{"compound": "Hf2CH", "space_group": "No. 166", "system": "substitutional phosphorus on the carbon site, 1 out of 7", "method": "PBE", "density of states within about 0.4 eV of the Fermi energy [states/eV per atom]": 0.438}
{"compound": "Si2P2O", "space_group": "Cmc21", "system": "(010) surface, 6.4 Å film", "method": "PBE", "E_surf [J/m^2]": 0.32}
{"compound": "GeSi5", "space_group": "No. 44", "method": "LDA", "calculated bandgap [eV]": 0.47}
{"compound": "Ga3Al2As4Sb(010) surface", "space_group": "No. 44", "system": "film thickness 8.3 Å", "method": "PBEsol", "ionisation energy [eV]": 4.79}